| Crystal | Symmetry | Case | Functional | Mean outward NN displacement Δr around the defect [Å] | Maximum host-atom displacement [Å] |
|---|---|---|---|---|---|
| orthorhombic MnPt₂Cu₅ | No. 55 | point defect V_Mn (q = 0), 32-atom supercell | r²SCAN | -0.043 | 0.079 |
| tetragonal Pt₅InBi | No. 123 | point defect V_Pt (q = 0) (10-fold site), 28-atom supercell | r²SCAN | -0.034 | 0.124 |
| NaLiPo | P4/nmm | neutral Po vacancy, 24-atom cell | r²SCAN | -0.043 | 0.224 |
| Nb4AlGeC2 | P-6m2 | neutral Nb vacancy (site 2 of 2), 32-atom cell | r²SCAN | 0.008 | 0.130 |
| cubic CaZnSn | No. 216 | point defect V_Sn (q = 0), 24-atom supercell | r²SCAN | 0.070 | 0.070 |
| Au4Cu | C2/m | neutral Au-on-Cu antisite, 30-atom cell | r²SCAN | 0.047 | 0.073 |
| tetragonal W₃B₂ | No. 127 | point defect V_W (q = 0) (6-fold site), 30-atom supercell | r²SCAN | -0.047 | 0.081 |
| tetragonal CrTi₂ZrN₄ | No. 139 | point defect V_Cr (q = 0), 32-atom supercell | r²SCAN | 0.088 | 0.122 |